r2SCAN ΔSCF on r2SCAN+rVV10 geometries run on a-HfO2 with OH coverage of 6.7 nm⁻², C atom (in C8H25N4Zr; bonded to 3 H and N; one of 8 alike) of reacted Zr(NMe2)4 (turned into C8H25N4Zr (with H from the slab, on Hf and O)), 0.84 nm⁻² coverage (remark: not checked against measurements; one small patch, and a learned potential made the glass; other products may be lower) finished: shift in C 1s binding energy from C bonded to 3 H and N in gas-phase Zr(NMe2)4 (mean over 8 atoms) = -0.49 eV, initial-state part of the C 1s shift (relative to C bonded to 3 H and N in gaseous Zr(NMe2)4, a mean over 8 such atoms) = 0.36 eV, final-state (screening) part of the C 1s shift relative to C bonded to 3 H and N in gaseous Zr(NMe2)4, a mean over 8 such atoms = -0.85 eV
RPBE on rescaled rev-vdW-DF2 geometries run on Co-doped Ru(10-10) (one substitutional Co in the topmost layer) (remark: the same calculation in rev-vdW-DF2 missed its lab check on pure metals; its moment differs between functionals, so its structure may too; reference state: its moment differs between functionals, so its structure may too; reference state: a lower magnetic state may have been missed) finished: impurity segregation energy, E(this site) − E(same site type 4.6 Å deep) = -0.44 eV
DD-r2SCAN run on α-quartz GeO2 (P3121), Mg on Ge's site, net spin 4 μB at charge +2 and 3 μB at charge +1, in a metastable form at charge +2 and +1 (remark: the same atoms are lower as another defect; such values missed their lab check) finished: vertical PL energy, conduction band electron captured by the defect at q = +2 = 4.56 eV, vertical photoionisation energy for electron release from charge state +1 = 7.27 eV, Eem for hole capture at q = +1 (vertical, if radiative) = 0.56 eV, vertical photoionisation energy for hole release from charge state +2 = 3.26 eV
HSE06 on r2SCAN geometries run on amorphous In-Zn oxide (In:Zn = 2:1), O atom (neighbours Zn at 1.98 Å (which has 4 O), In at 2.09 Å (4 O), In at 2.18 Å (6 O), In at 2.23 Å (6 O); 3.18 Å from the defect) at an O vacancy holding one H (charge +1; as H on metal; the missing O was bonded to 3 In and 1 Zn; nearest metals In at 2.1 Å, Zn at 2.4 Å, In at 2.6 Å, In at 2.7 Å and In at 3.0 Å) (remark: such values missed their lab check; a learned potential made the glass; includes a lasting rearrangement of the glass) finished: nuclear quadrupole coupling constant C_Q of ¹⁷O = -3.14 MHz, quadrupole asymmetry parameter η = 0.12
r2SCAN+rVV10 run on a free-standing (101) film of 6 cation layers cut from tetragonal (P42/nmc) ZrO2, indexed on a 3.6 × 3.6 × 5.2 Å cell, with 2 H2O taken up on each face, doped with 2 Y for Zr and 1 O vacancy per 45 Å² cell, dopants in the outermost cation layer (remark: not checked against measurements; sensitive to the arrangement of H; the k-mesh can miss a band edge) finished: ionization energy (IE) on the side nearer the dopant atoms = 5.68 eV, IP (far surface) = 6.88 eV, electron affinity χ on the dopant side = 1.09 eV, EA (far face) = 2.29 eV, calculated band gap Eg (counting any surface states) = 4.59 eV
RPBE//rev-vdW-DF2 run on CH3N(CH2)CHC(CH2)O adsorbed on Ni/Si-terminated NiSi(010) (axes b < a < c) (remark: the same calculation in rev-vdW-DF2 missed its lab check) finished: formation energy ΔEf with respect to gaseous CH4, H2O, NH3 and H2 = 5.94 eV
r2SCAN meta-GGA run on zirconium-doped GeO2 in the rutile (P42/mnm) structure (Zr on 2.08% of Ge sites, 7.5×10²⁰ Zr atoms per cm³), periodic dopants in the neutral charge state, lattice vectors of the r2SCAN-relaxed undoped host, spin-orbit effects omitted (remark: not checked against measurements) finished: number of mobile carriers per dopant in the bands of the host = 0.00
LAK on r2SCAN geometries run on a-InZnO (In:Zn = 5:1), In atom (with a share of the trapped electrons; neighbours O at 2.11, 2.16, 2.34 and 2.53 Å; nearest metal In at 3.01 Å; 1.76 Å from the defect) at an O vacancy (charge 0; the missing O was bonded to 3 In; nearest metals In at 1.8 Å, In at 1.9 Å, In at 2.4 Å, Zn at 3.0 Å and In at 3.8 Å) (remark: such values missed their lab check, which had only other elements; a learned potential made the glass; the sign means little, as η is near 1) finished: ¹¹⁵In quadrupole coupling C_Q (eQV_zz/h) = -309 MHz, quadrupole asymmetry parameter η = 0.85